DD-r2SCAN run on beta-gallium sesquioxide, Zn-Li pair (Zn_Ga–Li_i), in its lowest form at each charge (remark: the supercell may bias an open shell's anisotropy; not checked against measurements) finished: strain derivative of the defect formation energy, dE_f/dε, for biaxial tension in the (001) plane, q = +1, EF at the VBM = -246 meV/%, ∂E_form/∂ε for [100] uniaxial loading with free lateral relaxation, tensile strain positive, charge +1, Fermi energy at the VBM = -145 meV/%
r2SCAN run on gallium mononitride (P63mc, no. 186), Be on Ga's site at the threading screw (c-type) dislocation, Burgers vector [0001], line along [0001], lowest core structure found, one defect per 10.4 Å of line (remark: not checked against measurements) finished: charge transition level ε(+1/-1) at the dislocation core, relative to the bulk VBM = 1.38 eV
r2SCAN run on ordered Hf0.5Zr0.5O2 (Pc, no. 7), La-Y pair (La_Zr–Y_Hf), an ordered alloy, in its lowest form at each charge (remark: the pair may not be bound; not checked against measurements) finished: charge-state transition level (0/2-) referenced to the VBM = 0.27 eV, pressure coefficient of ε(0/-2) − EV = 3 meV/GPa, d[EC − ε(0/-2)]/dP = 10 meV/GPa
PBEsol on r2SCAN+rVV10 geometries run on anatase TiO2 (101) (bulk I41/amd, free-standing slab, 6 cation layers), 2×1 cell, bare, doped with 1 Ba for Ti and 1 O vacancy per 39 Å² cell, dopants in the second cation layer (remark: the same calculation in r2SCAN+rVV10 missed its lab check) finished: energy change on moving Ba out of the middle of the film, negative if favorable = -0.559 eV per Ba
optB88-vdW on rev-vdW-DF2 geometries run on bare Pt(111) substrate, ordered monolayer of the phosphonic acid C6H6F9O3P (R-PO(OH)2 → RPO3H* + ½ H2, R = 1H,1H,2H,2H-perfluorohexyl), 3.75 molecules per nm², 1 per cell (remark: not checked against measurements) finished: per-molecule reaction energy ΔEr (from the uncoated surface and gaseous reactant, ΔEr < 0 favorable) = -1.61 eV
optB88-vdW//rev-vdW-DF2 run on the reaction MoF6* + B* → MoF5* + BF* on Mo(110) precovered with 23.2 B per nm², 1.12 nm² cell (remark: this method puts whole depositions too far uphill; a ligand has nearly left the adsorbed molecule) finished: surface reaction energy ΔE, each adsorbate in its own cell = -1.53 eV
HSE06 at r2SCAN's lattice run on zinc-blende gallium monoarsenide (F-43m, no. 216), C-Sn pair (C_As–Sn_Ga), charge 0, C3v symmetry, local vibrational mode: the 2nd highest of 2, mainly a stretch of Sn-C finished: vibrational wavenumber in the harmonic approximation using a cell with 64 sites and a single k point = 537 cm^-1
HSE06 on r2SCAN geometries run on amorphous Ga-Zn oxide (Ga:Zn = 1:1), O atom (bonded to 1 Ga and 2 Zn; to 2 Ga and 1 Zn without the defect; 3.76 Å from the defect) at interstitial H (charge +1; as a hydroxyl; nearest metals Ga at 2.4 Å, Zn at 2.6 Å, Zn at 2.9 Å, Ga at 3.2 Å and Zn at 3.2 Å) (remark: such values missed their lab check; a learned potential made the glass; includes a lasting rearrangement of the glass) finished: ¹⁷O quadrupole coupling constant (C_Q) = 4.98 MHz
r2SCAN run on a-In–Ga–Zn–O with cation ratio In:Ga:Zn = 3:1:1, O atom (bonded to 1 In and 2 Ga; 2.79 Å from the defect) at an O vacancy holding one H (charge +1; as H on metal; the missing O was bonded to 2 In and 1 Ga; nearest metals Ga at 1.8 Å, In at 2.1 Å, In at 2.6 Å, In at 3.2 Å and In at 3.7 Å) (remark: such values missed their lab check; a learned potential made the glass) finished: ¹⁷O quadrupole coupling constant (C_Q) = 3.74 MHz, quadrupole asymmetry parameter η = 0.58
r2SCAN on HSE06 geometries run on hexagonal La2O3 (P-3m1), Al on La's site next to Y on La's site, charge +1, spin 1/2, about C1 symmetry, nucleus: La with 7 O at 2.34 to 2.84 Å, 4.62 Å from the atom with the most spin (remark: a lower, rearranged state exists; the isotropic part lacks core polarization) finished: isotropic hyperfine constant a_iso of ¹³⁹La = 25.1 MHz, ¹³⁹La dipolar hyperfine term A_dip (A∥ = A_iso + 2A_dip) = 6.47 MHz
r2SCAN+rVV10 run on InAs(110) clean surface, neutral Zn atom on In's site, 1.57 nm² cell finished: mean Zn–host bond length with Zn in the top atomic layer = 2.43 Å, bond length averaged over all bonds from a second-atomic-layer Zn atom to the host lattice = 2.50 Å, bond length averaged over all bonds from a third-atomic-layer Zn atom to the host lattice = 2.48 Å, average bond length between Zn and its host neighbors in the fourth atomic layer = 2.48 Å, average bond length between a Zn atom in the sixth atomic layer and its host neighbors = 2.48 Å
LAK on r2SCAN geometries run on a-In–Ga–Zn–O with cation ratio In:Ga:Zn = 2:3:1, In atom (bonded to 5 O at 2.05 to 2.42 Å), defect-free, quenched sample 4 (remark: such values missed their lab check, which had only other elements; a learned potential made the glass) finished: ¹¹⁵In nuclear quadrupole coupling constant (C_Q) = 315 MHz
LAK on r2SCAN geometries run on amorphous InZnO_x (In/Zn = 1/2), Zn atom (bonded to 4 O; 3.62 Å from the defect) at an O vacancy holding two H (charge +2; as one H on metal and a hydroxyl; the missing O was bonded to 2 In and 1 Zn; nearest metals Zn at 1.9 Å, In at 2.0 Å, In at 2.0 Å, In at 3.2 Å and Zn at 3.9 Å) (remark: such values missed their lab check; a learned potential made the glass) finished: ⁶⁷Zn NQCC (C_Q) = 18.1 MHz
r2SCAN run on amorphous In-Ga oxide (In:Ga = 2:1), Ga atom (bonded to 4 O; 3.27 Å from the defect) at an O vacancy holding one H (charge -1; as H on metal; the missing O was bonded to 4 In; nearest metals In at 2.0 Å, In at 2.2 Å, In at 2.4 Å, In at 2.6 Å and Ga at 3.4 Å) (remark: such values missed their lab check; a learned potential made the glass; it may ionize in a larger cell; metals trap two of the electrons, and in HSE06 such forms are almost never as stable as charge +1; includes a lasting rearrangement of the glass) finished: ⁷¹Ga C_Q = 22.1 MHz, quadrupole asymmetry parameter η = 0.66
HSE06 on r2SCAN geometries run on a-In–Ga–Zn–O with cation ratio In:Ga:Zn = 1:4:1, O atom (bonded to 1 In, 2 Ga and 1 Zn; 2.30 Å from the defect) at an O vacancy (charge +2; the missing O was bonded to 1 In, 1 Ga and 1 Zn; nearest metals Ga at 2.0 Å, Zn at 2.3 Å, In at 2.8 Å, Ga at 3.1 Å and Zn at 3.1 Å) (remark: such values missed their lab check; a learned potential made the glass; includes a lasting rearrangement of the glass) finished: ¹⁷O quadrupole coupling constant (C_Q) = 2.52 MHz
ωB97M-V/SMD//B3LYP-D4 run on aqueous cleavage of the Si-O bond of Si-OH at a corner of the cube Si8O12, whose other corners bear H (a cluster model of SiO2) by water, 3 further explicit waters, in pure water, associative path (remark: this method missed its lab check) finished: free energy of the pre-reaction complex with respect to the isolated reactants at 25 °C = 15.5 kJ/mol, ΔG_TS1 relative to the sum of the isolated reactants (Si–O bond making, T = 25 °C) = 55.3 kJ/mol, free energy of intermediate 1 (adduct) at 25 °C with respect to the separated reactants = 54.8 kJ/mol, G_rel of intermediate 2 (adduct, 25 °C, reference: reactants at infinite separation) = 97.5 kJ/mol, Gibbs free energy of the third intermediate (adduct) relative to the separated reactants at 25 °C = 52.3 kJ/mol, G_rel of the 4th TS (Si–O bond-breaking step, 25 °C, separated reactants as reference) = 56.3 kJ/mol
optB86b-vdW on r2SCAN geometries run on tantalum(III) nitride (P-62m, no. 189), Cr diffusing by the vacancy mechanism, on Ta's site, paired with a vacancy of Ta (remark: not checked against measurements; activation energies built on it missed their lab check) finished: Em in the (001) plane = 4.18 eV, upper bound on the migration barrier for three-dimensional diffusion = 4.61 eV, peak energy of the highest impurity–vacancy exchange step, measured from the most strongly bound impurity–vacancy pair = 2.05 eV
rev-vdW-DF2 run on step Ru(acac)2(CO)2* → Ru(acac)(CO)2* + acac* on an Ru(0001) slab carrying 3.8 preadsorbed NH per nm², 1.59 nm² cell, acac: acetylacetonate (remark: this method missed its lab check on clean surfaces' barriers; DFT didn't follow the whole path; the clean surface's value is doubtful) finished: difference in gas-referenced transition-state energy between the covered and clean surfaces (covered − clean) = 0.55 eV
r2SCAN run on amorphous Ga-Zn oxide (Ga:Zn = 1:2), O atom (bonded to 1 Ga and 2 Zn; 2.90 Å from the defect) at interstitial H (charge +1; as a hydroxyl; nearest metals Zn at 2.2 Å, Ga at 2.5 Å, Zn at 2.5 Å, Zn at 2.9 Å and Ga at 3.0 Å) (remark: such values missed their lab check; a learned potential made the glass) finished: ¹⁷O quadrupole coupling constant (C_Q) = 4.45 MHz, quadrupole asymmetry parameter η = 0.63
PBEsol on r2SCAN geometries run on MoP (P-6m2), Cd migration by the vacancy mechanism, on P's site, paired with a vacancy of P (remark: not checked against measurements; activation energies built on it missed their lab check) finished: Em in the (001) plane = 1.81 eV, upper bound on the migration barrier for three-dimensional diffusion = 4.63 eV, peak energy of the highest impurity–vacancy exchange step, measured from the most strongly bound impurity–vacancy pair = 1.75 eV
r2SCAN+rVV10 run on vacancy-compensated Gd-doped Pca2₁ Hf0.5Zr0.5O2, Gd on 12.5% of cation sites and vacancies on 3.12% of O sites, (001) film at -2% biaxial strain, one quasi-random Hf14Zr14Gd4O62 cell, uniform polarization reversal through the tetragonal structure (remark: not checked against measurements; the tetragonal structure is distorted; the reversed state isn't stable) finished: energy barrier to attain the tetragonal phase = 22.6 meV per formula unit
r2SCAN with semicore states run on amorphous In-Ga-Zn oxide (In:Ga:Zn = 2:1:1), Zn atom (bonded to 4 O at 1.89 to 2.29 Å), defect-free, quenched sample 8 (remark: such values missed their lab check; a learned potential made the glass) finished: ⁶⁷Zn NQCC (C_Q) = -32.7 MHz
r2SCAN run on tantalum diboride (P6/mmm, no. 191), Si diffusing by the vacancy mechanism, on Ta's site, paired with a vacancy of Ta finished: QTAIM charge of Si in the ground-state configuration = 1.61 e, Si magnetic moment in the lowest-energy configuration = 0 μ_B, ground-state relaxation volume = -2.9 Å³, shortest Si–B interatomic distance in the most stable configuration = 1.93 Å
r2SCAN run on wurtzite Al0.67Sc0.33N with 2.08% Zn on the cation sublattice and 2.08% O on the anion sublattice, stress-free, one quasi-random Al31Sc16ZnN47O cell, lowest unconstrained path found for polarization reversal in 48 formula units (remark: not checked against measurements) finished: barrier height for polarization switching = 59.2 meV per formula unit
HSE06 ΔSCF on r2SCAN+rVV10 geometries run on clean m-HfO2(-111), C atom (bonded to 2 H and 2 C) of intact adsorbed EtCOOH, coverage 0.76 per nm² (remark: not checked against measurements; at best metastable, as a reacted form is lower; a bond of the surface opens) finished: core-level C 1s binding-energy shift (relative to C bonded to 2 H and 2 C in gaseous EtCOOH) = -1.40 eV
HSE06 run on near-interface O vacancy in HfSiO4/Si(001), 5.6 Å into the amorphous HfSiO4 from interface 1, the upper (001) face of Si against HfSiO4, at a site bonded to 1 Hf + 1 Si (remark: one site in one model; not converged with the cell's size; a lower structure may be missing; this method missed its lab check) finished: effective Hubbard correlation energy U of the defect at charge +1 = -0.32 eV
HSE06 run on O-deficient site (V_O) with 2 F added, close to the a-SiO2/a-InGaZnO4 interface, 1.6 Å into the amorphous SiO2 from interface 1 (remark: one site in one model; not checked against measurements) finished: binding energy (positive if bound) relative to 2 separate atoms of interstitial F 3.8 Å into the amorphous SiO2, Fermi level at the VBM of amorphous InGaZnO4 = 3.28 eV
r2SCAN on r2SCAN+rVV10 geometries run on clean (010)-oriented NiSi surface (Pnma convention, b shorter than a and c), Cl atom (bonded to P, and to Ni of the surface; one of 2 alike) of intact adsorbed PCl3, coverage 0.89 per nm² (remark: the thin slab distorts; the surface is metastable, as it has a lower form; at best metastable, as a reacted form is lower) finished: atoms-in-molecules (AIM) charge on Cl in the ground state = -0.49 e, final-state Bader charge of Cl, including the core-hole charge = 0.00 e, Bader electrons gained by the adsorbate upon core-hole creation (overestimates the charge transfer) = 0.59
r2SCAN run on amorphous Ga-Zn oxide (Ga:Zn = 1:5), O atom (neighbours Ga at 1.84 Å (which has 4 O), Zn at 1.99 Å (5 O), Zn at 1.99 Å (4 O), Zn at 2.11 Å (5 O)), defect-free, quenched sample 3 (remark: not checked against measurements; a learned potential made the glass) finished: initial-state oxygen 1s core-electron binding energy minus its mean value in the film without defects = 0.22 eV
ωB97X-D3(BJ) run on the transition state of the gas-phase reaction MoCp2 + SiF(OH)(OSiH3)2 → MoH(OSiF(OSiH3)2)Cp2, triplet path; second reactant: a molecular model of a silanol beside a fluoride; surface modeled: silica finished: breaking H–O bond length = 1.62 Å, bond order (Mayer) of the H–O bond undergoing cleavage = 0.11, forming Mo–H bond length = 1.69 Å, Mo–H Mayer bond order (forming bond) = 0.69, forming Mo–O bond length = 2.87 Å, Mo–O Mayer bond order (forming bond) = 0.16
r2SCAN on r2SCAN+rVV10 geometries run on α-cristobalite SiO2(101) surface with 2.4 OSi(CH3)3 and 2.4 OH groups per nm², P atom (in a molecule with no bond to the surface; bonded to 3 O and C) of intact adsorbed BuPO3H2, coverage 0.61 per nm² (remark: one of several forms of this termination) finished: atoms-in-molecules (AIM) charge on P in the ground state = 3.50 e, final-state Bader charge of P, including the core-hole charge = 2.79 e, Bader electrons gained by the adsorbate upon core-hole creation (overestimates the charge transfer) = 0.11
r2SCAN with semicore states run on amorphous InGaO_x (In/Ga = 1/5), O atom (bonded to 1 In and 2 Ga at 1.82 to 2.52 Å), defect-free, quenched sample 5 (remark: such values missed their lab check; a learned potential made the glass; the sign means little, as η is near 1) finished: ¹⁷O quadrupole coupling constant (C_Q) = 5.62 MHz